compound, space group, case, method, remark, ¹⁷⁷Hf isotropic hyperfine parameter a_iso [MHz], ¹⁷⁷Hf anisotropic hyperfine parameter b (A∥ = a + 2b) [MHz]
monoclinic HfO₂, "P2₁/c, no. 14", "F(O)–Hᵢ complex, charge -1, spin 1/2, on the O site with 3 Hf at a mean 2.08 Å, about C1 symmetry, nucleus: Hf with 7 O at 2.07 to 2.30 Å, 3.25 Å from the atom with the most spin", r2SCAN on HSE06 geometries, "hardly checked against measurements for such a metal; this charge is never the stable one; the orbital term is left out, and may be large; the isotropic part lacks core polarization", -18.8, 4.59